{"compound": "Mn2O5Sr2", "space_group": "Pbam", "method": "DFT-HSE06", "remark": "without scattering by spins", "a-axis lattice thermal conductivity at 300 K (BTE, HSE06) [W/m·K]": 4.35, "lattice contribution to the thermal conductivity along b at 300 K (Boltzmann transport, HSE06 hybrid functional) [W/m·K]": 4.04, "BTE-predicted c-direction phonon thermal conductivity κ_ph at 300 K in HSE06 [W/m·K]": 6.24, "average isotopically pure lattice thermal conductivity at 300 K (BTE, HSE06) [W/m·K]": 4.90, "phonon thermal conductivity in the direction of highest conductivity at 300 K from HSE06 Boltzmann transport calculations [W/m·K]": 6.24}
{"compound": "In2MoO6", "space_group": "P42/mnm", "method": "DFT-HSE06", "a-axis lattice thermal conductivity at 300 K (BTE, HSE06) [W/m·K]": 5.98, "lattice contribution to the thermal conductivity along b at 300 K (Boltzmann transport, HSE06 hybrid functional) [W/m·K]": 5.98, "BTE-predicted c-direction phonon thermal conductivity κ_ph at 300 K in HSE06 [W/m·K]": 5.57, "phonon mean free path at which the normalized cumulative κ_L reaches 0.5 (BTE with HSE06, T = 300 K) [nm]": 13.3, "average isotopically pure lattice thermal conductivity at 300 K (BTE, HSE06) [W/m·K]": 5.87, "four-phonon scattering rate normalized to the total rate for heat-carrying phonons at 300 K (BTE at the HSE06 level) [%]": 10.3}
{"compound": "CaSnO3", "space_group": "R-3", "method": "DFT-HSE06", "a-axis lattice thermal conductivity at 300 K (BTE, HSE06) [W/m·K]": 13.32, "lattice contribution to the thermal conductivity along b at 300 K (Boltzmann transport, HSE06 hybrid functional) [W/m·K]": 13.32, "BTE-predicted c-direction phonon thermal conductivity κ_ph at 300 K in HSE06 [W/m·K]": 9.13, "phonon mean free path at which the normalized cumulative κ_L reaches 0.5 (BTE with HSE06, T = 300 K) [nm]": 66.2, "average isotopically pure lattice thermal conductivity at 300 K (BTE, HSE06) [W/m·K]": 12.10, "four-phonon scattering rate normalized to the total rate for heat-carrying phonons at 300 K (BTE at the HSE06 level) [%]": 3.4, "measured": "CaSnO3 (Pnma): thermal conductivity 3 W/(m K) (ceramic, 337.4 K, sample density 5.08 g/cm3, water absorption 0.57%, longitudinal heat flow), thermal conductivity 3.27 W/(m K) (318.7 K, specimen density 5.08 g/cm3, 0.57% water absorption)"}
{"compound": "CrIn3Mg2S8", "space_group": "R-3m", "method": "DFT-HSE06", "remark": "without scattering by spins", "a-axis lattice thermal conductivity at 300 K (BTE, HSE06) [W/m·K]": 6.96, "lattice contribution to the thermal conductivity along b at 300 K (Boltzmann transport, HSE06 hybrid functional) [W/m·K]": 6.96, "BTE-predicted c-direction phonon thermal conductivity κ_ph at 300 K in HSE06 [W/m·K]": 6.84, "average isotopically pure lattice thermal conductivity at 300 K (BTE, HSE06) [W/m·K]": 6.94, "phonon thermal conductivity in the direction of highest conductivity at 300 K from HSE06 Boltzmann transport calculations [W/m·K]": 6.96}
{"compound": "pyrite-type MgSe2", "space_group": "Pa-3", "method": "DFT-HSE06", "a-axis lattice thermal conductivity at 300 K (BTE, HSE06) [W/m·K]": 6.40, "lattice contribution to the thermal conductivity along b at 300 K (Boltzmann transport, HSE06 hybrid functional) [W/m·K]": 6.40, "BTE-predicted c-direction phonon thermal conductivity κ_ph at 300 K in HSE06 [W/m·K]": 6.40, "phonon mean free path at which the normalized cumulative κ_L reaches 0.5 (BTE with HSE06, T = 300 K) [nm]": 36.0, "average isotopically pure lattice thermal conductivity at 300 K (BTE, HSE06) [W/m·K]": 6.81, "four-phonon contribution to the total scattering rate of heat-carrying phonons at 300 K (HSE06) [%]": 8.9}
{"compound": "Hf3N2O3", "space_group": "Cmcm", "method": "DFT-HSE06", "a-axis lattice thermal conductivity at 300 K (BTE, HSE06) [W/m·K]": 17.28, "lattice contribution to the thermal conductivity along b at 300 K (Boltzmann transport, HSE06 hybrid functional) [W/m·K]": 12.89, "BTE-predicted c-direction phonon thermal conductivity κ_ph at 300 K in HSE06 [W/m·K]": 18.45, "phonon mean free path at which the normalized cumulative κ_L reaches 0.5 (BTE with HSE06, T = 300 K) [nm]": 108.9, "average isotopically pure lattice thermal conductivity at 300 K (BTE, HSE06) [W/m·K]": 16.27, "four-phonon scattering rate normalized to the total rate for heat-carrying phonons at 300 K (BTE at the HSE06 level) [%]": 4.7}
{"compound": "MgNb2O6", "space_group": "Pbcn", "method": "DFT-HSE06", "a-axis lattice thermal conductivity at 300 K (BTE, HSE06) [W/m·K]": 4.72, "lattice contribution to the thermal conductivity along b at 300 K (Boltzmann transport, HSE06 hybrid functional) [W/m·K]": 4.56, "BTE-predicted c-direction phonon thermal conductivity κ_ph at 300 K in HSE06 [W/m·K]": 7.68, "phonon mean free path at which the normalized cumulative κ_L reaches 0.5 (BTE with HSE06, T = 300 K) [nm]": 31.4, "average isotopically pure lattice thermal conductivity at 300 K (BTE, HSE06) [W/m·K]": 5.69, "four-phonon scattering rate normalized to the total rate for heat-carrying phonons at 300 K (BTE at the HSE06 level) [%]": 3.5}
{"compound": "CuGaHg2S4", "space_group": "I-4", "method": "DFT-HSE06", "a-axis lattice thermal conductivity at 300 K (BTE, HSE06) [W/m·K]": 1.49, "lattice contribution to the thermal conductivity along b at 300 K (Boltzmann transport, HSE06 hybrid functional) [W/m·K]": 1.49, "BTE-predicted c-direction phonon thermal conductivity κ_ph at 300 K in HSE06 [W/m·K]": 1.32, "phonon mean free path at which the normalized cumulative κ_L reaches 0.5 (BTE with HSE06, T = 300 K) [nm]": 88.9, "average isotopically pure lattice thermal conductivity at 300 K (BTE, HSE06) [W/m·K]": 1.44, "four-phonon scattering rate normalized to the total rate for heat-carrying phonons at 300 K (BTE at the HSE06 level) [%]": 28.8}
{"compound": "CN", "space_group": "Pnnm", "method": "DFT-HSE06", "a-axis lattice thermal conductivity at 300 K (BTE, HSE06) [W/m·K]": 466.29, "lattice contribution to the thermal conductivity along b at 300 K (Boltzmann transport, HSE06 hybrid functional) [W/m·K]": 397.58, "BTE-predicted c-direction phonon thermal conductivity κ_ph at 300 K in HSE06 [W/m·K]": 962.71, "phonon mean free path at which the normalized cumulative κ_L reaches 0.5 (BTE with HSE06, T = 300 K) [nm]": 493.1, "average isotopically pure lattice thermal conductivity at 300 K (BTE, HSE06) [W/m·K]": 620.25, "four-phonon scattering rate normalized to the total rate for heat-carrying phonons at 300 K (BTE at the HSE06 level) [%]": 0.7}
{"compound": "CuS3Y4", "space_group": "Cmmm", "method": "DFT-HSE06", "remark": "without scattering by electrons; metallic, and in good metals electrons carry most of the heat; the lattice part leaves out scattering by electrons, so may be too high", "a-axis lattice thermal conductivity at 300 K (BTE, HSE06) [W/m·K]": 13.13, "lattice contribution to the thermal conductivity along b at 300 K (Boltzmann transport, HSE06 hybrid functional) [W/m·K]": 13.06, "BTE-predicted c-direction phonon thermal conductivity κ_ph at 300 K in HSE06 [W/m·K]": 13.65, "average isotopically pure lattice thermal conductivity at 300 K (BTE, HSE06) [W/m·K]": 13.37, "phonon thermal conductivity in the direction of highest conductivity at 300 K from HSE06 Boltzmann transport calculations [W/m·K]": 13.65}
{"compound": "N4PbSiZn2", "space_group": "Pmn21", "method": "DFT-HSE06", "a-axis lattice thermal conductivity at 300 K (BTE, HSE06) [W/m·K]": 32.60, "lattice contribution to the thermal conductivity along b at 300 K (Boltzmann transport, HSE06 hybrid functional) [W/m·K]": 25.48, "BTE-predicted c-direction phonon thermal conductivity κ_ph at 300 K in HSE06 [W/m·K]": 30.78, "phonon mean free path at which the normalized cumulative κ_L reaches 0.5 (BTE with HSE06, T = 300 K) [nm]": 513.5, "average isotopically pure lattice thermal conductivity at 300 K (BTE, HSE06) [W/m·K]": 30.28, "four-phonon scattering rate normalized to the total rate for heat-carrying phonons at 300 K (BTE at the HSE06 level) [%]": 3.6}
{"compound": "chalcopyrite AlCuS2", "method": "DFT-HSE06", "a-axis lattice thermal conductivity at 300 K (BTE, HSE06) [W/m·K]": 5.99, "lattice contribution to the thermal conductivity along b at 300 K (Boltzmann transport, HSE06 hybrid functional) [W/m·K]": 5.99, "BTE-predicted c-direction phonon thermal conductivity κ_ph at 300 K in HSE06 [W/m·K]": 6.12, "phonon mean free path at which the normalized cumulative κ_L reaches 0.5 (BTE with HSE06, T = 300 K) [nm]": 196.5, "average isotopically pure lattice thermal conductivity at 300 K (BTE, HSE06) [W/m·K]": 6.06, "four-phonon scattering rate normalized to the total rate for heat-carrying phonons at 300 K (BTE at the HSE06 level) [%]": 15.2}